We ran r²SCAN on a Zn atom (bonded to 4 O; 3.99 Å from the defect) at an O vacancy (charge +2; the missing O was bonded to 2 Ga and 1 Zn; nearest metals Zn at 1.6 Å, Ga at 2.3 Å, Ga at 2.3 Å, Ga at 2.6 Å and Ga at 3.2 Å) in glassy InGaZnO4 (remark: not checked against measurements; a learned potential made the glass; without the cell's charged background, about 0.2 eV higher per unit of positive charge; with the core hole its sign may differ) and found that its initial-state zinc 1s core-electron binding energy minus its mean value in the film without defects is 0.45 eV and its Zn 1s BE shift (initial state only, same atom, defective minus pristine) is 0.00 eV.